First-principles data

rock-salt TiC [Fm-3m] by DFT (LDA) => compression modulus 280 GPa [expt.: bulk modulus = 242.2 GPa (NaCl structure, from elastic constants)]
Al3BAs4 [P-43m, no. 215] by DFT-PBE => compression modulus 77 GPa
AlIn2Sb3 [C222_1, no. 20] by DFT (r2SCAN) => compression modulus 47 GPa
Sn5S8Se2 [P-3m1, no. 164], P-3m1 order with 20% unlike pairs by MACE-MPA-0+D3(BJ) (machine-learned potential) => compression modulus 38 GPa
Mg2SbI [R3m, no. 160] by PBE+D3(BJ) => compression modulus 23 GPa
Sn2MgCd3O8 [Pm, no. 6] by SevenNet-l3i5 (machine-learned potential) => compression modulus 135 GPa
pyrite-type CdS2 [Pa-3] by DFT-PBEsol => compression modulus 75 GPa
Cd6S3SeTe2 [P3m1] by Stillinger-Weber (force field) => compression modulus 51 GPa
CoPt8Fe7 [Cmmm, no. 65] by SevenNet-0 (machine-learned potential) => compression modulus 189 GPa
NbSiC2 [P3m1] by PET-OMAD-S (machine-learned potential) => compression modulus 196 GPa
Ag2B [P4_2/mnm, no. 136] by PET-MAD-S 1.6 (machine-learned potential) => compression modulus 74 GPa
CdZn4SSe4 [R3m] by Stillinger-Weber (force field) => compression modulus 67 GPa
SnGe [F-43m, no. 216] by DFT (LDA) => compression modulus 56 GPa
Cu2NiPt [Pmm2, no. 25] by MACE-MPA-0 (machine-learned potential) => compression modulus 168 GPa
CoMoSi4 [R-3m, no. 166] by MACE-MPA-0 (machine-learned potential) => compression modulus 144 GPa
VFe2Al [Fm-3m] by DFT-PBE => compression modulus 219 GPa